| Compound | Space group | System | Method | Remark | Result |
|---|---|---|---|---|---|
| LaPtGe2 | No. 11 | neutral point defect Vac_Pt, cell size N_atoms = 32 | SCAN+rVV10 | - | mean density of states in a window of roughly ±0.4 eV centred on E_F 0.395 states/eV per atom |
| V2W3N5 | P-6m2 | Sn substituting for V, 1 in 8 | rev-vdW-DF2 | doubtful: the cells may differ in a second way, such as a distortion that only some of them made, so their differences needn't come from the stated change | mean density of states in a window of roughly ±0.4 eV centred on E_F 0.408 states/eV per atom |
| HfPt2S3Se3 | No. 8 | - | vdW-DF-C09 | - | calculated energy gap 0.60 eV |
| Ag2Cu7Al3 (010) | No. 44 | slab thickness = 5.5 Å | r²SCAN+D3(BJ)-ATM | - | mean density of states in a window of roughly ±0.2 eV centred on E_F 0.355 states/eV per atom |